adsorbed SiF4 on the Si-terminated (110) surface of Mo3Si at a preadsorbed Si coverage of 14.8 atoms nm⁻², 1.35 nm² of surface per periodic cell
functional: optB88-vdW//rev-vdW-DF2
remark: the same calculation in rev-vdW-DF2 missed its lab check on clean surfaces; the layer has a lower arrangement that the search missed
adsorbate binding energy (negative = attractive): -0.35 eV
change in E_ads with respect to the pristine surface (positive = less strongly bound): -0.06 eV

zinc(II) selenide, chlorine dopant on a selenium site complexed with a lithium dopant on a zinc site, defect charge 0, point group C3v
functional: RPBE at r²SCAN's lattice
Li-Cl bond distance at the defect in the 64-site cell with one k-point: 2.394 angstrom